Calculated properties

amorphous InGaZnO_x (In/Ga/Zn molar ratio 3/1/2), O atom (bonded to 2 In and 2 Zn; 3.21 Å from the defect) at interstitial H (charge +1; as a hydroxyl; nearest metals Zn at 2.5 Å, In at 2.7 Å, Ga at 2.8 Å, Ga at 3.0 Å and In at 3.1 Å) by HSE06 on r2SCAN geometries (remark: such values missed their lab check; a learned potential made the glass; the structure isn't a minimum in HSE06) → nuclear quadrupole coupling constant C_Q of ¹⁷O 3.81 MHz
wurtzite AlN doped with 4.17% B on the cation sites, (0001) thin film under 0% biaxial strain, one quasirandom Al₄₆B₂N₄₈ supercell by PBEsol (remark: not checked against measurements) → stiffened longitudinal acoustic velocity along c 10.92 km/s
the gas-phase insertion SiCl4 + SiCl2 → Si2Cl6 by PBE0-D3(BJ)//ωB97X-D3(BJ) (remark: the same calculation in ωB97M-V missed its lab check on activation energies) → enthalpy of activation at 298 K (singlet pathway, from separated reactants) 32.4 kJ/mol
Al-substituted polar orthorhombic Hf₀.₅Zr₀.₅O₂ with Al on 6.25% of cation sites and 1.56% of the O sites vacant to compensate it, (111) thin film under +1% biaxial strain, one quasirandom Hf₁₅Zr₁₅Al₂O₆₃ supercell by r2SCAN+rVV10 → effective number of nearest neighbors of O 3.3, mean bond length around O 2.117 angstrom
gaseous tris(methylcyclopentadienyl)scandium (Sc(MeCp)3), C atom (bonded to 3 C and Sc; one of 3 alike), isolated-molecule calculation by r2SCAN ΔSCF on r2SCAN+rVV10 geometries (remark: its lab check passed, but lacked some of these elements) → C 1s photoelectron peak position on a vacuum-referenced binding-energy scale calibrated with one experimental line 289.69 eV, carbon 1s core-electron binding energy shift (ΔCEBE) from C bonded to 4 H in gaseous CH₄ -1.15 eV, C 1s initial-state shift vs. C bound to 4 H in CH₄(g) 0.72 eV, final-state contribution to the C 1s core-level shift relative to C bonded to 4 H in gas-phase CH₄ -1.87 eV
a shorted capacitor of wurtzite Al0.67Sc0.33N (0001) between Pt(111) electrodes, 8 cation planes thick, ordered alloy with zigzag chains of the rarer cation, fcc Pt strained to fit the film, abrupt single-domain model, with 1/3 H added for each outermost cation at its top interface, at the bottom electrode by spin-polarized r2SCAN+rVV10 on geometries relaxed without spin (remark: the same calculation in r2SCAN+rVV10 missed its lab check; includes any change in the interface's bonding) → change in the interfacial barrier E_C − E_F on ferroelectric switching (P away from minus toward the electrode) -0.29 eV
NiSi (Pnma), 0.2 at.% Si-rich by PBEsol + transition-state theory with r2SCAN vibrations (remark: the same calculation in r2SCAN missed its lab check on diffusion in compounds; a lower path may exist) → E_a of the net-transport (non-tracer) diffusivity of Ni along a at 300 °C 2.15 eV, base-10 logarithm of the net-transport diffusion coefficient of nickel along [100], as distinct from its tracer value, in cm²/s at 100 °C -33.4, base-10 logarithm of the net-transport diffusion coefficient of nickel along [100], as distinct from its tracer value, in cm²/s at 300 °C -23.1, base-10 logarithm of the net-transport diffusion coefficient of nickel along [100], as distinct from its tracer value, in cm²/s at 400 °C -20.3
tungstenite (WS₂) (P6₃/mmc), Ni_{W} center by r2SCAN+rVV10 with HSE06 band edges (remark: a charge may not be stable; a lower state may be missing; this method missed its lab check) → minimum stable charge q_min -2 e
t-Hf₀.₅Zr₀.₅O₂ (space group P42/nmc) with uncompensated vacancies on 3.12% of the O sublattice, unstressed, disorder represented by a single Hf₁₆Zr₁₆O₆₂ quasirandom cell by LDA (remark: the same calculation in r2SCAN+rVV10 missed its lab check) → energy above the polar orthorhombic phase (Pca2_1) 30.7 meV per formula unit
the reaction Ta(N(CH3)2)3N* → Ta(N(CH3)2)2N* + N(CH3)2* on N-terminated ε-TaN(10-11) by RPBE//rev-vdW-DF2 → transition-state energy relative to the adsorbed reactant 0.26 eV
Al-substituted polar orthorhombic HfO₂ with Al on 6.25% of cation sites and 1.56% of the O sites vacant to compensate it, epitaxially strained to the (001) plane of the polar phase at -1% biaxial strain, in its own lowest-energy orientation, single Hf₃₀Al₂O₆₃ SQS by HSE06 on r2SCAN+rVV10 geometries (remark: not checked against measurements) → calculated electronic band gap (counting any defect levels) 5.45 eV
β-Si3N4(0001) with 6.0 NH2 and 6.0 NH per nm², N atom (in Cl2H3HfN2; bonded to H, N and Hf) of the adsorbed product of the step N-HfCl3* + N2H4 → N-HfCl2(NHNH2)* + HCl (earlier: HfCl4 binds at N-H and loses Cl as HCl), coverage 0.67 per nm² by HSE06 ΔSCF on r2SCAN+rVV10 geometries (remark: not checked against measurements; the product may have lower forms) → ΔE_B(N 1s) relative to N coordinated by 2 H and one N in N₂H₄ gas -3.76 eV